{"formula": "Ca2MoO4 (calcium molybdenum oxide)", "sg": "Pbam, #55", "xc": "HSE06", "remark": "the magnetic order is undecided", "net magnetization [Bohr magnetons per atom]": 0.29}
{"formula": "Hf3NbSi6As2", "sg": "P-1, #2", "xc": "r2SCAN", "volume [A^3/atom]": 16.6}
{"formula": "Na2Se2O5", "sg": "P2_1/m, #11", "xc": "r2SCAN", "net magnetization [Bohr magnetons per atom]": 0.00}
{"formula": "lutetium hafnate (Lu2Hf2O7)", "sg": "Cm, #8", "xc": "HSE06", "calculated bandgap [eV]": 5.39}
{"formula": "gadolinium titanium tantalate (GdTiTaO6)", "sg": "Pna2_1, #33", "xc": "r2SCAN", "shear elastic modulus [GPa]": 97, "Young modulus [GPa]": 250}
{"formula": "zinc hexafluorostannate (ZnSnF6)", "sg": "Fm-3m, #225", "xc": "HSE06", "calculated direct band gap [eV]": 6.04, "calculated SOC-corrected band gap [eV]": 6.04}
{"formula": "TiCr2B4", "sg": "Immm", "case": "(015) surface", "xc": "r2SCAN", "workfunction [eV]": 4.62}
{"formula": "YAuO2 (yttrium gold oxide)", "sg": "R-3m, #166", "xc": "HSEsol", "net magnetization [Bohr magnetons per atom]": 0.00}